Computed values

a-TeO$_{2}$, reaction Te-O + NH3 → Te-NH2 + H-O of one molecule with one Te-O bond, at one 2.03 Å bond picked as typical, with the attacked Te bonded to 4 O, and the leaving O to 2 Te at an angle of 123° to the bond, in the product by r²SCAN+rVV10 (remark: a learned potential made the glass; other bonds change too; the attacked bond doesn't fully break; the search may have missed a lower form) -> distance from the attacked Te to the leaving O 2.42 Å, distance from the attacked Te to the molecule's N 2.16 Å, distance from the molecule's N to the transferred H 3.20 Å, distance from the leaving O to the transferred H 0.98 Å